electron-impact dissociative attachment of CrI$_{3}$ gas forming CrI$_{2}$ and I⁻ | PBE0-D3(BJ)//ωB97X-D3(BJ) (remark: not checked against measurements) | thermochemical threshold energy at 0 K: -1.35 eV
amorphous InGaZnO4 (cooled at 270 K/ps), In atom (bonded to 6 O at 2.13 to 2.35 Å), defect-free, quenched sample 5 | r²SCAN (remark: such values missed their lab check, which had only other elements; a learned potential made the glass; the sign means little, as η is near 1) | quadrupole coupling C_Q of ¹¹⁵In: -94 MHz | field-gradient asymmetry η: 0.99
aqueous [Ti(C4H3O5)(OH)(H2O)2], octahedral, singlet, ligand bound by 1 alcohol O and 2 carboxyl O; ligand, in any protonation state: L-malate | B3LYP-D4/C-PCM with 12 explicit outer waters | mean bond length from Ti to the ligand's alcohol O: 1.835 Å | mean bond length from Ti to the ligand's carboxyl O: 2.057 Å | mean bond length from Ti to hydroxide: 1.773 Å | mean bond length from Ti to water: 2.095 Å | number of hydrogen bonds donated to the outer waters: 4 | number of hydrogen bonds accepted from the outer waters: 5
hydroxylated monoclinic ZrO2(-111), with 4.5 bridging OH per nm², after adsorbing 1.5 HF per nm², 1.33 nm² cell | r2SCAN+rVV10 (remark: a rebuilt layer, which a real surface needn't reach) | mean Bader charge (added H bonded to 1 O): 0.60 e | mean H-O bond length (added H bonded to 1 O): 0.965 Å
HfSi in Pnma, #62, (101) slab, outer planes as cut: Si/HfSi/Hf/Hf at depths of 0.0/0.4/1.5/1.9 Å, axes: 6.9 × 3.8 × 5.2 Å | RPBE//rev-vdW-DF2 (remark: not checked against measurements) | surface energy: 2.01 J/m²
rutile TiO2 in P42/mnm, F on O's site, charge 0, spin 1/2, about Cs symmetry, nucleus: Ti with 5 O at 1.98 to 2.04 Å and 1 F at 2.08 Å, with the most spin | HSE06 (remark: not checked against measurements) | quadrupole coupling eQVzz/h of ⁴⁷Ti: 26.6 MHz | field-gradient asymmetry η: 0.86
amorphous InGaZnO_x (In/Ga/Zn molar ratio 1/4/1), O atom (bonded to 3 Ga and 1 Zn; 3.84 Å from the defect) at an O vacancy (charge +2; the missing O was bonded to 1 In and 2 Ga; nearest metals Ga at 2.1 Å, Ga at 2.3 Å, Ga at 2.5 Å, In at 2.9 Å and Ga at 2.9 Å) | r²SCAN (remark: not checked against measurements; a learned potential made the glass; without the cell's charged background, about 0.2 eV higher per unit of positive charge; with the core hole its sign may differ) | initial-state O 1s binding-energy shift (relative to its element's mean in the defect-free film): 0.91 eV | initial-state O 1s binding-energy shift (relative to the same atom without the defect): 0.55 eV
amorphous In-Ga-Zn oxide (In:Ga:Zn = 3:1:1), O atom (bonded to 4 In at 2.07 to 2.33 Å), defect-free, quenched sample 1 | HSE06 on r2SCAN geometries (remark: such values missed their lab check; a learned potential made the glass) | quadrupole coupling C_Q of ¹⁷O: -1.92 MHz
Mo in Im-3m, #229, substrate-free layer, 0.63 nm thick, parallel to the (100) plane, 4 atomic layers, with 10.1 F atoms/nm² adsorbed in an ordered layer on the top face, 300 K, current along [011] | RPBE on rescaled r2SCAN geometries (remark: not checked against measurements) | ballistic conductance per width: 6.22 G₀/nm | ballistic conductance per cross-sectional area: 0.760 ×10¹⁵ S/m² | ratio to the bulk's ballistic conductance per area: 0.650 | ratio to the bulk's conductivity (at the same constant relaxation time): 0.385
BAs in F-43m, #216, in shear on (111) along [-1-12], other stresses relaxed | r²SCAN | strain energy (at 21% shear strain): 251.9 meV/atom | strain energy (at 24.5% shear strain): 338.5 meV/atom | strain energy (at 25.8% shear strain): 372.9 meV/atom | strain energy (at 28% shear strain): 428.2 meV/atom | strain energy (at 31.5% shear strain): 506.2 meV/atom
HCOO on the (111) surface of platinum | RPBE//rev-vdW-DF2 (remark: the same calculation in rev-vdW-DF2 missed its lab check) | formation energy (against H2O(g), CH4(g) and H2(g)): 2.60 eV
first intermediate in the aqueous oxidation of the Ga-As bond of Ga(OH)2(H2O)-AsH2 (a cluster model of GaAs) by HO2⁻, 3 further explicit waters, etchant at 1 mol/L, multistep oxidation; at this point: with the bond whole and no new group other than water on the metal after the oxidant has split | ωB97M-V/SMD//B3LYP-D4 | Ga-As Wiberg bond order (bond to the leaving group): 0.67 | intrinsic atomic orbital charge on the central Ga: 1.14 e | intrinsic atomic orbital charge on the leaving As: 0.83 e
a-In-Ga-O (cation ratio In:Ga = 3:1), O atom (bonded to 3 In and 1 Ga; 3.98 Å from the defect) at interstitial H (charge -1; as a hydroxyl; nearest metals In at 2.6 Å, Ga at 2.6 Å, In at 2.8 Å, In at 2.8 Å and In at 3.1 Å) | HSE06 on r2SCAN geometries (remark: such values missed their lab check; a learned potential made the glass; it may ionize in a larger cell; metals trap two of the electrons, and in HSE06 such forms are almost never as stable as charge +1; includes a lasting rearrangement of the glass) | quadrupole coupling C_Q of ¹⁷O: 4.05 MHz
a-Al$_{2}$O$_{3}$ terminated by OH at an areal density of 7.2 nm⁻², band of the symmetric C-H stretch of CH3 bonded to Si (3 modes per cell) at the reacting site after the step O-H* + SiMe3(NMe2) → O-SiMe3* + HNMe2, 1.1 nm² cell | rev-vdW-DF2 (remark: such values missed their lab check in r2SCAN+rVV10; one small patch, and a learned potential made the glass; the product may have lower forms) | harmonic wavenumber (intensity-weighted mean): 2925 cm-1
HCl adsorbed on bare Si0.5Ge0.5(100), with buckled dimers (p(2×2)), coverage 0.82 per nm², intact | RPA+rSE@PBEsol//r2SCAN+rVV10 (remark: not checked against measurements; one random arrangement of the alloy; at best metastable, as a reacted form is lower in r2SCAN+rVV10) | adsorption energy (negative if bound): -0.37 eV
splitting of chemisorbed SiBr$_{2}$I$_{2}$ into adsorbed SiBrI$_{2}$ and a bromine adatom on Si-terminated MoSi$_{2}$(112) with the tetragonal structure | rev-vdW-DF2 (remark: this method missed its lab check; an adsorbate has partly split; the barrier may be far too high, as the path may not begin at the reactant's lowest pose; the saddle is mainly another motion than the bond's breaking) | activation barrier from the adsorbed reactant: 1.36 eV